At the DFT-r2SCAN level, rhombohedral Ga2 O5 Zn2 (R3m, no. 160) (+3% isotropic strain within the (10-10) plane) shows a calculated minimum vertical band gap of 1.481 eV. According to HSE06+D3, orthorhombic SiS2 (Ibam) (-1.5% uniaxial strain along [100]) has a calculated minimum vertical band gap of 4.516 eV, a strain energy Es of 0.167 meV per atom and an axial stress under uniaxial loading (tensile positive) of -0.109 GPa. At the DFT-HSE06 level, MgCdSSe (Pmm2) (+1.6% biaxial strain in the (010) plane, other dimensions held) shows a calculated minimum vertical band gap of 2.573 eV. At the TASK level, wurtzite cadmium selenide (-1.5% (0001) biaxial strain, out-of-plane dimension fixed) shows a calculated minimum vertical band gap of 2.117 eV. Experiment gives unstrained CdSe (wurtzite, P63mc) a band gap of 1.73 eV (at Γ). According to mBJ, Ga4Se3S5 (P1) (+2.4% biaxial strain in the (001) plane) has a calculated minimum vertical band gap of 1.788 eV. At the PBE0 level, cubic Hf1 Pt1 Si1 (F-43m, no. 216) (ε_[001] = -2%, uniaxial) shows a calculated minimum vertical band gap of 3.586 eV. According to HSEsol, rhombohedral Ca1 F1 N1 Sr1 (R3m, no. 160) has a calculated minimum vertical band gap of 2.615 eV. At the r2SCAN+rVV10 level, rhombohedral Ge1 S4 Sb2 (R-3m, no. 166) (-2% isotropic strain within the (0001) plane) shows a calculated minimum vertical band gap of 0.602 eV. According to DFT-HSE06, rhombohedral Al1 As4 B3 (R3m, no. 160) (pressurized to 4 GPa) has a calculated minimum vertical band gap of 1.681 eV. According to DFT-HSE06, rhombohedral ZnTe (zinc telluride) (R3m, no. 160) has a calculated minimum vertical band gap of 2.250 eV. Measurements on ZnTe (F-43m) find a band gap of 2.26 eV (bulk). At the r2SCAN+D4+SOC level, orthorhombic Hg2 Mg2 S1 Te3 (Pmm2, no. 25) shows a calculated minimum vertical band gap of 0.666 eV. According to DFT-HSE06, monoclinic Be1 Mg3 Te4 (Cm, no. 8) (ε_[010] = -0.5%, uniaxial) has a calculated minimum vertical band gap of 3.101 eV. At the DFT-HSE06 level, Pb4Cd2SeTe5 (P3m1) shows a calculated minimum vertical band gap of 1.106 eV. According to M11-L, monoclinic BaHfS3 (barium hafnium sulfide) (C2/m, no. 12) has a calculated minimum vertical band gap of 0.845 eV. At the HSE12s level, orthorhombic C2 Ge3 Si3 (Pmm2, no. 25) (pressurized to 6 GPa) (remark: doubtful) shows a calculated minimum vertical band gap of 0.267 eV. At the DFT-HSE06 level, scheelite-type strontium molybdate (-0.75% isotropic strain within the (001) plane) shows a calculated minimum vertical band gap of 5.270 eV.